low-density a-InGaZnO4 model with ρ = 5.24 g·cm⁻³, Ga atom (bonded to 4 O at 1.80 to 1.89 Å), undefected host, quenched structure no. 7 by HSE06 on r2SCAN geometries (remark: such values missed their lab check; a learned potential made the glass) → C_Q(⁷¹Ga) 24.5 MHz
α-cristobalite SiO2 (101) with silanol number αOH = 4.9 nm⁻² (single silanols), surface O atom (bonded to H and Si, and to Zr of the adsorbate; 0.1 Å above the adsorbate-free surface's top heavy atom) beside the adsorbed product of the step O-H* + Zr(NEtMe)4 → O-Zr(NEtMe)3* + HNEtMe, coverage 0.61 × 10¹⁴ cm⁻² by r2SCAN+rVV10 (remark: the product may have lower forms) → r(O-H) 0.96 Å, r(O-Si) 1.65 Å, bond length between surface O and adsorbate Zr 2.55 Å
180° domain wall on (100) in polar orthorhombic (Pca21) HfO2, with the tetragonal pattern kept and the polar layers shifted by half a cell by r2SCAN+rVV10 → average hafnium bond length within a domain 2.143 Å, lav(Hf), domain wall 2.155 Å, mean bond length of Hf at the moving wall's transition state 2.157 Å
tmm adsorbed on Ru(10-11), tmm: trimethylenemethane by RPBE//rev-vdW-DF2 (remark: the same calculation in rev-vdW-DF2 missed its lab check) → formation energy with CH4(g) and H2(g) as reference states 3.81 eV